Calculated properties

| Formula | Space group | System | Functional | Remark | Result |
|---|---|---|---|---|---|
| Y3C2Br | #164 | biaxially strained by +1.5% in the (0001) plane | PET-OMat-S (machine-learned potential) | - | strain energy E_s 5.353 meV atom⁻¹; average of the two in-plane principal stresses (tension taken as positive) 2.867 GPa |
| NbTaLi2O6 | #38 | biaxially strained by +4.5% in the (100) plane | PBE | - | strain energy E_s 16.41 meV atom⁻¹; average of the two in-plane principal stresses (tension taken as positive) 4.008 GPa |
| Zn3S2Te | #156 | biaxially strained by +2% in the (0001) plane | PET-OMAD-S (machine-learned potential) | - | strain energy E_s 6.689 meV atom⁻¹; average of the two in-plane principal stresses (tension taken as positive) 2.323 GPa |
| W2HfS3Se3 | - | 2D slab, in-plane strain: +1.5%, biaxial | SevenNet-0 (machine-learned potential) | - | strain energy E_s 5.464 meV atom⁻¹; mean in-plane 2D stress (positive = tensile) 1.741 N/m |
| tetragonal ZrO2 | - | +3.6% biaxial (001) strain at constant perpendicular cell length | rigid-ion Morse (force field) | doubtful | strain energy E_s 63.62 meV atom⁻¹; average of the two in-plane principal stresses (tension taken as positive) 23.58 GPa |
| AlGa5P6 | #8 | [001]–[010] shear strain: +1.5% | PBEsol | - | strain energy E_s 0.845 meV atom⁻¹; shearing stress 0.836 GPa |
| Bi2Se3 | - | 2D slab, in-plane strain: +3.2%, biaxial | PBEsol | - | strain energy E_s 8.003 meV atom⁻¹; mean in-plane 2D stress (positive = tensile) 0.943 N/m |
| MnFe2Pt4Ni5 | Pmm2 | -1.5% uniaxial strain along [100] | PET-OMat-S (machine-learned potential) | - | strain energy E_s 1.469 meV atom⁻¹; uniaxial stress σ (positive in tension) -2.412 GPa |
| InGaAlAs3 | P3m1 | +1.8% shear strain between [0001] and [11-20] | PBEsol | - | strain energy E_s 0.765 meV atom⁻¹; shearing stress 0.556 GPa |
| TiZrBa2O6 | #123 | -2.25% biaxial (001) strain at constant perpendicular cell length | PBE | - | strain energy E_s 18.98 meV atom⁻¹; average of the two in-plane principal stresses (tension taken as positive) -9.872 GPa |
| SnZnLa | #46 | -0.8% axial strain in the [010] direction | PET-MAD-S 1.6 (machine-learned potential) | doubtful: it relaxed to a cell whose proportions differ from the given one's by over 8% | strain energy E_s 0.426 meV atom⁻¹; uniaxial stress σ (positive in tension) -0.644 GPa |
| demicheleite-(Cl) (BiSCl) | #62 | +4.5% axial strain in the [001] direction | PET-OMat-S+D3(BJ) (machine-learned potential) | - | strain energy E_s 1.483 meV atom⁻¹; uniaxial stress σ (positive in tension) 0.383 GPa |
| K6Si2O7 | #14 | +2.4% axial strain in the [010] direction | r2SCAN | - | strain energy E_s 1.815 meV atom⁻¹; uniaxial stress σ (positive in tension) 1.404 GPa |
| AlPS4 | #112 | biaxially strained by +2% in the (001) plane | PET-MAD-S 1.6+D3(BJ) (machine-learned potential) | - | strain energy E_s 3.674 meV atom⁻¹; average of the two in-plane principal stresses (tension taken as positive) 1.193 GPa |
| SiO2 | #70 | biaxially strained by +1% in the (001) plane | BKS (force field) | - | strain energy E_s 1.197 meV atom⁻¹; average of the two in-plane principal stresses (tension taken as positive) 1.396 GPa |
| Mg3Zn2O5 | C2/m | -3% uniaxial strain along [001] | SevenNet-l3i5 (machine-learned potential) | - | strain energy E_s 6.707 meV atom⁻¹; uniaxial stress σ (positive in tension) -7.126 GPa |
| InGaSe2 | P3m1 | +1.5% biaxial strain in the (0001) plane | PBE+D3(BJ) | - | strain energy E_s 3.039 meV atom⁻¹; average of the two in-plane principal stresses (tension taken as positive) 1.285 GPa |
| CoO | #160 | biaxially strained by -2% in the (0001) plane | MACE-MPA-0 (machine-learned potential) | doubtful | strain energy E_s 7.938 meV atom⁻¹; average of the two in-plane principal stresses (tension taken as positive) -5.199 GPa |
| Al2AgCo | #123 | [001] axis strained by +2%, remaining dimensions unchanged | MACE-MPA-0 (machine-learned potential) | - | strain energy E_s 2.462 meV atom⁻¹; uniaxial stress σ (positive in tension) 2.772 GPa |
| Ga3Te2Se | - | sheet, +4.5% biaxial strain in its plane | LDA | - | strain energy E_s 28.26 meV atom⁻¹; mean in-plane 2D stress (positive = tensile) 2.451 N/m |
| In2Mg2O5 | #194 | biaxially strained by +2% in the (11-20) plane | PBE | - | strain energy E_s 5.261 meV atom⁻¹; average of the two in-plane principal stresses (tension taken as positive) 3.329 GPa |
| zinc-blende GaN | - | biaxially strained by +1% in the (001) plane | Stillinger-Weber (force field) | - | strain energy E_s 2.316 meV atom⁻¹; average of the two in-plane principal stresses (tension taken as positive) 3.209 GPa |
| Sn3CuHf5 | #193 | +2% biaxial (0001) strain at constant perpendicular cell length | PBE | doubtful: it includes the strain energy of another functional's geometry | strain energy E_s -13.55 meV atom⁻¹ |
| Ni2Pt | #10 | +1.5% biaxial (001) strain at constant perpendicular cell length | PET-OMat-S (machine-learned potential) | - | strain energy E_s 8.377 meV atom⁻¹; average of the two in-plane principal stresses (tension taken as positive) 6.805 GPa |
| Al4PAs2Sb | #6 | biaxially strained by -2.25% in the (010) plane | PBEsol | - | strain energy E_s 10.37 meV atom⁻¹; average of the two in-plane principal stresses (tension taken as positive) -3.046 GPa |
| Mg2SiGeN4 | #7 | biaxially strained by -0.75% in the (010) plane | MACE-MPA-0 (machine-learned potential) | - | strain energy E_s 1.283 meV atom⁻¹; average of the two in-plane principal stresses (tension taken as positive) -2.397 GPa |
| Al2GaIn2As5 | #160 | biaxially strained by -3% in the (11-20) plane | PBEsol | - | strain energy E_s 18.43 meV atom⁻¹; average of the two in-plane principal stresses (tension taken as positive) -3.956 GPa |
| HfZr3O8 | P-4m2 | +1.6% biaxial strain in the (110) plane, other dimensions held | SevenNet-0 (machine-learned potential) | - | strain energy E_s 6.512 meV atom⁻¹; average of the two in-plane principal stresses (tension taken as positive) 5.392 GPa |
| Zn6S5Se | #156 | biaxially strained by -0.75% in the (0001) plane | PET-OMat-S (machine-learned potential) | - | strain energy E_s 1.045 meV atom⁻¹; average of the two in-plane principal stresses (tension taken as positive) -1.091 GPa |
| hcp Ru | P63/mmc | -3.6% biaxial strain in the (11-20) plane, other dimensions held | MACE-MPA-0 (machine-learned potential) | - | strain energy E_s 109.6 meV atom⁻¹; average of the two in-plane principal stresses (tension taken as positive) -38.39 GPa |
| rutile GeO2 | #136 | [100]–[001] shear strain: +2.25% | PBEsol | - | strain energy E_s 2.155 meV atom⁻¹; shearing stress 3.199 GPa |
| ZnMgTe2 | #156 | biaxially strained by +3% in the (11-20) plane | RPBE | - | strain energy E_s 11.52 meV atom⁻¹; average of the two in-plane principal stresses (tension taken as positive) 1.848 GPa |